{"formula": "V5Se2S2", "sg": "C2/m", "case": "+2.4% biaxial strain parallel to (001)", "xc": "r2SCAN", "lattice parameter a [Å]": 13.01, "unit cell dimension b [Å]": 3.323, "length of lattice vector c [Å]": 8.871, "density [g/cm³]": 5.727, "avg. NN distance rNN [Å]": 2.414, "minimum distance from S to its nearest neighbors [Å]": 2.356}